When the reaction iPrOH → C3H7O* + H* (by C-H scission; iPrOH = isopropanol) on clean (0001) surface of ruthenium (in-plane cell area 1.01 nm²) is calculated with r2SCAN+rVV10, the Bader charge of the reacting Ru atom at the transition state is 0.07 e, the Bader charge of the reacting C atom at the transition state is -0.16 e and the Bader charge of the reacting H atom at the transition state is -0.03 e.
We ran ωB97M-V/SMD//B3LYP-D4 with no outer waters on the aqueous equilibrium [LaF(H2O)8]²⁺ + F⁻ ⇌ [LaF2(H2O)6]⁺ + 2 H2O (remark: this method missed its lab check; the method's mean absolute error on like measurements is 8.1 log units) and found that its log10 of the binding constant at 25 °C is 13.9 and its standard Gibbs energy of reaction at 25 °C is -79.1 kJ/mol.
When dicobalt hexacarbonyl tert-butylacetylene adsorbed on Si(100)-(2×1), with one Cl on each dimer atom (coverage 0.42 per nm², intact) is calculated with r2SCAN+rVV10, the deformation energy of the surface is 0.01 eV, the deformation energy of the adsorbate is 0.02 eV, the interaction energy of the deformed adsorbate and surface is -0.67 eV and the nonlocal dispersion term of the adsorption energy is -0.50 eV.
We ran r2SCAN+rVV10 on freestanding monolayer h-BN with adsorbed SiH₂Cl₂ (undissociated, 0.74 molecules/nm²) and found that its shortest nonbonded distance from adsorbate Cl to surface B is 3.52 Å, its largest change in Si-Cl bond length on adsorption is 0.003 Å and its largest change in Si-H bond length on adsorption is 0.001 Å.
We ran transition-state theory on r2SCAN+rVV10 on isopropoxodimethylaluminium adsorbed on amorphous SiO2 with 4.1 OH per nm² (1.45 nm² cell) (remark: not checked against measurements; one patch of a glass that a learned potential made; the reference surface relaxed to a lower form; the slab has a lower form) and found that its Arrhenius activation energy of molecular desorption (250 °C) is 1.76 eV, its log10 of the prefactor of molecular desorption in s⁻¹ (250 °C) is 20.6, its log10 of the rate constant of molecular desorption in s⁻¹ (150 °C) is -0.5, its log10 of the rate constant of molecular desorption in s⁻¹ (250 °C) is 3.6, its log10 of the rate constant of molecular desorption in s⁻¹ (350 °C) is 6.3 and its log10 of the rate constant of molecular desorption in s⁻¹ (450 °C) is 8.2.
When interstitial C near the interface of SiO2 on the polar faces of 4H-SiC (3.3 Å into the amorphous SiO2 from interface 1, the Si face, (0001), of 4H-SiC against SiO2, bonded to 1 O + 1 Si at charge +2, bonded to 1 O + 2 Si at charge -2) is calculated with HSE06 (remark: one site in one model), the net spin moment (charge state +2) is 0.00 μB, the length of the C atom's shortest bond, to O (charge state +2) is 1.107 Å and the intrinsic atomic orbital (IAO) charge of the C atom (charge state +2) is 0.33 e.
We ran ωB97M-V/SMD//B3LYP-D4 on the fourth transition state in the aqueous cleavage of the Si-N bond of Si(OH)3-NHSiH3 (a cluster model of silicon nitride) by water (helped by NH3) (3 further explicit waters, etchant at 1 mol/L, associative path; at this point: Si-N breaks) and found that its Si-N Wiberg bond order (bond to the leaving group) is 0.23, its intrinsic atomic orbital charge on the central Si is 1.87 e and its intrinsic atomic orbital charge on the leaving N is -0.96 e.
We ran HSE06 on interstitial O in loosely packed, low-density amorphous InGaZnO₄ (4.75 g/cm³) (site of a peroxide dumbbell at defect charge 0, one O lying 1.91 Å from Ga and 2.03 Å from Zn, its partner 1.89 Å from Ga and 2.20 Å from Zn) (remark: a learned potential made the glass; not checked against measurements, and a related check on crystals missed; one site in one model) and found that its transition level above valence band (0/-2) is 1.72 eV.
When an O atom (of a hydroxyl; neighbours Ga at 1.88 Å (which has 4 O), Ga at 1.96 Å (6 O); H at 1.002 Å; 1.0 Å from the defect) at interstitial H (charge -1; as a hydroxyl; nearest metals Ga at 2.4 Å, Ga at 2.4 Å, Ga at 2.6 Å, In at 2.9 Å and In at 3.1 Å) in non-crystalline In-Ga oxide of metal composition In:Ga = 1:1 is calculated with LAK on r2SCAN geometries (remark: such values missed their lab check; a learned potential made the glass; it may ionize in a larger cell; metals trap two of the electrons, and in HSE06 such forms are almost never as stable as charge +1; includes a lasting rearrangement of the glass), the quadrupole coupling C_Q of ¹⁷O is 5.06 MHz and the field-gradient asymmetry η is 0.69.
We ran r2SCAN-D4//ωB97X-D3(BJ) on the reaction IrH(PF₃)₃(g) + e⁻ → IrH(PF₃)₂(g) + PF₃⁺(g) + 2e⁻ (remark: not checked against measurements) and found that its thermochemical threshold energy at 0 K is 13.32 eV.
When one triplet O2 molecule in hydrogenated amorphous silicon carbonitride (SiCN:H) with 39% H (modelled as Si36N22C28H54) (at one cell's bottleneck, in a ring of 12 Si, 5 C and 7 N atoms, centred 1.47 Å from the nearest atom of the undisturbed glass, closest contact O to H 2.00 Å) is calculated with r2SCAN on r2SCAN+rVV10 geometries (remark: not checked against measurements; the glass is a bond-switching model; the search can miss sites where the gas takes an electron or reacts), the barrier to permeation (highest point of the easiest path through the glass, relative to the free gas) is 1.28 eV and the barrier to diffusion (highest point of the easiest path through the glass, relative to the lowest site) is 1.38 eV.
When polar orthorhombic (Pca21) HfO₂ with Si on 6.25% of the cation sites (-3% biaxial strain relative to the polar phase's (001) plane, lowest-energy orientation for this phase, one Hf₃₀Si₂O₆₄ SQS cell) is calculated with HSE06 on r2SCAN+rVV10 geometries (remark: not checked against measurements), the highest filled level relative to the polar Pca21 film's (aligned at the anions) is -0.01 eV and the lowest empty level relative to the polar Pca21 film's (aligned at the anions) is 0.07 eV.
When Mo(CO)6 adsorbed on a full inhibitor layer of butylamine (bound by BuNH2 → C4H10N* + ½ H2; 5.9 per nm²), less one molecule per cell, on clean (110) surface of molybdenum (surface cell area 1.54 nm², p = 10 Pa) is calculated with transition-state theory on r2SCAN+rVV10 (remark: not checked against measurements; it binds more strongly between the inhibitors; its electronic state is in doubt; with estimated vibrations), the log10 of the equilibrium fractional coverage by the intact molecule, ignoring reactions (250 °C) is -8.2.
We ran LDA on tetragonal (P42/nmc) ZrO2 with uncompensated vacancies on 3.12% of the O sites (clamped to the polar phase's (001) plane at -2% biaxial strain, in its own lowest orientation, Zr32O62 cell) (remark: not checked against measurements) and found that its calculated band gap (counting any defect levels) is 0.82 eV.
When the reaction O-H* + HfCl4 → O-HfCl3* + HCl on (0001) face of 4H-SiC with a single OH on every outermost silicon (in-plane cell area 0.98 nm²) is calculated with r2SCAN+rVV10 (remark: on the hexagonally stacked one of this polytype's two terraces), the length of the new Hf-O bond in the product is 1.97 Å.
We ran r2SCAN ΔSCF on HSE06 geometries on a Si atom (bonded to 1 O at 1.65 Å and 3 N at 1.65 to 1.75 Å; 1.6 Å from the defect's centre; 0.3 Å into the amorphous SiO2 from the interface) at an O vacancy (charge 0; 1.4 Å into the amorphous SiO2 from the interface) in a stack of SiO₂ with an underlying Si₃N₄ layer (remark: atoms' shifts narrowly missed their lab check; one small model of the interface; atoms move off their sites; the frozen core made Si's shifts 12% too large in test molecules) and found that its core-level Si 2p binding-energy shift (relative to the same atom without the defect) is -1.01 eV.
When gaseous CH3NHCHCH2 is calculated with PBE0-D3(BJ), the shortest C-H distance is 1.080 Å, the longest C-H distance is 1.10 Å, the C-C distance is 1.34 Å, the shortest C-N distance is 1.370 Å, the longest C-N distance is 1.44 Å and the N-H distance is 1.00 Å.
We ran HSE06 ΔSCF on r2SCAN geometries on an O atom (neighbours In at 2.15 Å (which has 5 O), In at 2.16 Å (6 O), In at 2.31 Å (6 O), In at 2.37 Å (5 O); 2.53 Å from the defect) at interstitial H (charge -1; as H on metal; nearest metals In at 1.9 Å, In at 2.0 Å, In at 2.9 Å, In at 3.0 Å and In at 3.2 Å) in glassy In₂O₃ (remark: not checked against measurements; a learned potential made the glass; usually not the lowest form at this charge; without the cell's charged background, about 0.2 eV higher per unit of positive charge) and found that its core-level O 1s binding-energy shift (relative to its element's mean in the defect-free film) is -0.63 eV.
We ran PBE0-D3(BJ)//ωB97X-D3(BJ) on the CF₃⁻ + B(CF₃) fragmentation channel in DEA to gaseous B(CF₃)₂ (remark: not checked against measurements) and found that its thermochemical threshold energy at 0 K is 1.96 eV.
When a Hf atom (in C6H15HfN2; bonded to 2 N and C, and to 2 O of the surface) of the adsorbed product of the step O-Hf(NEtMe)3* → O-Hf(NEtMe)(NMeCHMe)* + HNEtMe (earlier: Hf(NEtMe)4 binds at O-H and loses NEtMe as HNEtMe) on hydroxylated monoclinic HfO₂ (1̄11) facet with 2.3 terminal OH and 2.3 μ-OH groups per nm² (surface coverage 0.76 nm⁻²) is calculated with PBEsol ΔSCF on r2SCAN+rVV10 geometries (remark: not checked against measurements; the product may have lower forms; less sure for a transition metal in a compound), the core-level Hf 4f7/2 binding-energy shift (relative to Hf bonded to 4 N in gaseous Hf(NEtMe)4) is 0.32 eV.
When an O atom (bonded to 3 Ga; 1.94 Å from the defect) at interstitial H (charge -1; as a hydroxyl; nearest metals Ga at 2.3 Å, Zn at 2.5 Å, Ga at 2.8 Å, Zn at 2.8 Å and Ga at 2.9 Å) in non-crystalline In–Ga–Zn oxide with [In]:[Ga]:[Zn] = 1:3:2 is calculated with LAK on r2SCAN geometries (remark: such values missed their lab check; a learned potential made the glass; metals trap two of the electrons, and in HSE06 such forms are almost never as stable as charge +1; the sign means little, as η is near 1), the quadrupole coupling C_Q of ¹⁷O is 3.94 MHz.
When a pair of substitutional Si and P atoms on the Cu sublattice of Cu (space group Fm3̄m) (supercell of 108 sites, pair distance 2.89 Å, ideal sites 2.53 Å apart, 4 shared host neighbours) is calculated with r2SCAN, the shortest P-Cu distance is 2.37 Å and the displacement of P off the lattice site is 0.21 Å.
We ran scalar-relativistic ωB97M-V on the fluorine–lanthanum neutral-atom pair in isolation (head-on approach along the lowest potential curve found, at the stated c.m. energy) (remark: not checked against measurements) and found that its distance of closest approach (at 1 eV) is 1.452 Å, its distance of closest approach (at 3 eV) is 1.409 Å, its distance of closest approach (at 10 eV) is 1.300 Å, its distance of closest approach (at 30 eV) is 1.139 Å, its distance of closest approach (at 100 eV) is 0.927 Å and its distance of closest approach (at 300 eV) is 0.722 Å.
We ran transition-state theory on HSE06-D3(BJ)//r2SCAN+rVV10 on the reaction O-H* + MoCl5 → O-MoCl4* + HCl at a full inhibitor layer of CF3C2H4SH (bound by CF3C2H4SH + OH* → C3H4SF3* + H2O; 2.7 per nm²), less one molecule per cell, on non-crystalline Al₂O₃ with 7.2 surface OH groups per square nanometer (surface cell area 1.11 nm², p = 10 Pa) (remark: not checked against measurements; an unconfirmed saddle; its electronic state is in doubt; one patch of a glass that a learned potential made; the slab has a lower form; with estimated vibrations) and found that its log10 of the net rate per site in s⁻¹, ignoring competing reactions (250 °C) is -2.1, its log10 of the net rate per site in s⁻¹, ignoring competing reactions (400 °C) is 0.4 and its log10 of the net rate per site in s⁻¹, ignoring competing reactions (550 °C) is -0.1.